Calculated properties

L10 NiFe (P4/mmm), (1 1 0) surface, slab thickness = 8.9 Å by PBEsol (remark: doubtful: it includes the strain energy of another functional's geometry) → surface energy 2.7 J/m²
Mg2SSe (R3m), (11-20) surface, slab thickness = 6.2 Å by HSE06@PBE → ionization potential (IP) 6.6 eV